formula & symmetry & theory & remark & bulk over shear modulus & longitudinal sound speed [km/s] & transverse sound speed [km/s] & mean sound speed [km/s] & Debye temperature [K] & minimum lattice thermal conductivity [W/(m K)] \\
\hline
Sr2CuFeO3S & P4/nmm & r2SCAN meta-GGA & - & 1.83 & 5.77 & 3.24 & 3.61 & 438 & 1.1 \\
NiAgAs2 & P-3m1 & r2SCAN meta-GGA & metallic, and in good metals electrons carry most of the heat & 5.24 & 4.10 & 1.60 & 1.81 & 209 & 0.61 \\
Hf$_2$VAl$_3$ & R$\bar{3}$m & r2SCAN meta-GGA & metallic, and in good metals electrons carry most of the heat & 1.24 & 5.84 & 3.64 & 4.01 & 462 & 1.1 \\
Er3O2F5 & Pnma & r2SCAN meta-GGA & - & 2.15 & 4.83 & 2.59 & 2.89 & 372 & 1.0 \\
C8H8FNO & Cc & r2SCAN+rVV10 & - & 2.74 & 3.69 & 1.83 & 2.05 & 289 & 0.92 \\
Mg$_2$PdAu$_4$ & I4/mmm & r2SCAN meta-GGA & metallic, and in good metals electrons carry most of the heat & 2.81 & 3.69 & 1.81 & 2.03 & 230 & 0.59 \\
La$_2$AuGa$_{10}$ & I4/mmm & r2SCAN meta-GGA & metallic, and in good metals electrons carry most of the heat & 2.27 & 4.09 & 2.16 & 2.41 & 265 & 0.63 \\
rock-salt YbTe & - & r2SCAN+rVV10 & - & 1.37 & 3.28 & 1.99 & 2.20 & 211 & 0.42 \\